Calculated properties

tetragonal Ti3Zn2Ga in P4/mmm ((001) biaxial strain, ε = +1.5%) was studied in SCAN+rVV10, where its density of states within about 0.2 eV of the Fermi level equals 0.872 states/eV per atom, its energy relative to the unstrained cell equals 1.329 meV/atom and its mean in-plane stress, positive in tension equals 0.900 GPa. Within PBEsol, rhombohedral InAl4As4Sb in R3m is found to have a lowest optical phonon at the zone centre (negative if imaginary) of 35.21 cm⁻¹.